Computed values

[ωB97M-V//r²SCAN+rVV10] SiMe3(NMe2) adsorbed on Si(111), with one Cl on each top Si atom, molecularly adsorbed at 0.87 per nm² (remark: not checked against measurements): adsorption energy (negative if bound) = -0.49 eV
[RPA+rSE@PBEsol//r²SCAN+rVV10] SiCl4 adsorbed on amorphous SiO2 with 4.1 OH per nm², coverage 0.69 per nm², intact (remark: not checked against measurements; one small patch, and a learned potential made the glass; the surface is metastable, as it has a lower form): adsorption energy (negative if bound) = -0.56 eV
[rev-vdW-DF2//r²SCAN+rVV10] aniline adsorbed on bare α-Al2O3(0001), coverage 0.73 per nm², intact: adsorption energy (negative if bound) = -1.99 eV
[r²SCAN+rVV10//rev-vdW-DF2] C2H2 on the Si-terminated (10-12) surface of TaSi2 (remark: the same calculation in rev-vdW-DF2 missed its lab check): adsorption energy E_ads (negative = bound) = -2.85 eV, formation energy relative to CH4(g) and H2(g) = 2.06 eV